Calculated properties

an O vacancy with added 2 F near the interface of monoclinic HfO2(001) on amorphous SiO2, 0.7 Å into the monoclinic HfO2 from interface 1
functional: HISS
remark: one site in one model; a metastable level in HSE06; the same calculation in HSE06 missed its lab check
E(+1/0) − Ev, m-HfO2: 1.80 eV